Computed values

Within RPBE//r2SCAN+rVV10, the etch step (*NH)Si(CH3)3 + HCl(g) → *NH2 + SiCl(CH3)3(g) (HCl breaking the last Si-N back bond) on α-cristobalite SiO2(101) with 4.9 single silanols per nm² (1.63 nm² cell) (remark: r2SCAN+rVV10 missed its lab check on barriers; a higher saddle may lie on the way; the saddle covers only a later part of the step; the saddle covers only part of the step) is found to have an E_a,rev (from adsorbed products) of 1.26 eV.